Simulation summary

Si-site Ru at the (011) twin boundary in the C54 phase of TiSi2, most stable site, one solute atom per 1.13 nm², with a the shortest axis and c the longest; r2SCAN; shortest Ru-Si distance from the solute: 2.38 Å; shortest Ru-Ti distance from the solute: 2.53 Å; Bader charge of the Ru solute: -1.01 e; Voronoi volume of the Ru solute: 13.9 Å³